monoclinic YNbPdZn (space group Pm), at the lattice parameters of YNbNiZn; revPBE; density of states within about 0.2 eV of the Fermi level 0.937 states/eV per atom; mean Fermi velocity 1.901 10⁵ m/s
hexagonal Ti (space group P6/mmm); vdW-DF; density of states within about 0.2 eV of the Fermi level 1.022 states/eV per atom
trigonal Hf₂NbO₆ (space group P3̄m1), -2.4% uniaxial strain parallel to [0001]; PBE (remark: doubtful: the average over energy may be far from the value at the Fermi level itself, and can even change the other way); density of states within about 0.2 eV of the Fermi level 0.720 states/eV per atom
hexagonal TaP (space group P6̄m2), external pressure of 2.5 GPa; PBE; density of states within about 0.2 eV of the Fermi level 0.149 states/eV per atom
trigonal GaBNP (space group P3m1), external pressure of 6 GPa; r²SCAN+rVV10; density of states within about 0.2 eV of the Fermi level 0.140 states/eV per atom
NbMoSe₄, two-dimensional crystal; r²SCAN; density of states within about 0.2 eV of the Fermi level 0.565 states/eV per atom
VNbTe4, sheet; LDA (remark: doubtful); density of states within about 0.2 eV of the Fermi level 0.883 states/eV per atom
monoclinic TiNbN₂ (space group C2/m), +0.75% uniaxial strain parallel to [010]; rSCAN; density of states within about 0.2 eV of the Fermi level 0.398 states/eV per atom; energy relative to the unstrained cell 0.530 meV/atom; uniaxial stress, positive in tension 2.745 GPa
tetragonal TiRh (space group P4/mmm); LDA+SOC; density of states within about 0.2 eV of the Fermi level 1.268 states/eV per atom; mean Fermi velocity 3.479 10⁵ m/s
Mg2AuIn (space group Pmm2), -1% biaxial strain in the (010) plane; PBE; density of states within about 0.2 eV of the Fermi level 0.320 states/eV per atom; mean Fermi velocity 9.929 10⁵ m/s; mean in-plane stress, positive in tension -0.758 GPa
CaMoO3 (space group Pm-3m), at 20 GPa; PBE; density of states within about 0.2 eV of the Fermi level 0.323 states/eV per atom
tetragonal MnFeNi₆ (space group P4/mmm), +2% (001) biaxial strain; WC; density of states within about 0.2 eV of the Fermi level 0.744 states/eV per atom; spin polarisation near the Fermi level -39.61 %; largest spin moment on one atom 3.333 μB
monoclinic Ru₂MoGe₂Si₄ (space group Cm); AM05; density of states within about 0.2 eV of the Fermi level 0.365 states/eV per atom
tetragonal Na₄CdTl₃ (space group P4̄m2); r²SCAN+D3(BJ); density of states within about 0.2 eV of the Fermi level 0.239 states/eV per atom
orthorhombic PtNi₅ (space group Cmmm); WC; density of states within about 0.2 eV of the Fermi level 1.651 states/eV per atom; spin polarisation near the Fermi level -74.39 %; largest spin moment on one atom 0.711 μB
orthorhombic HfTiN₂ (space group Pmmn), +1.5% (001) biaxial strain; WC; density of states within about 0.2 eV of the Fermi level 0.383 states/eV per atom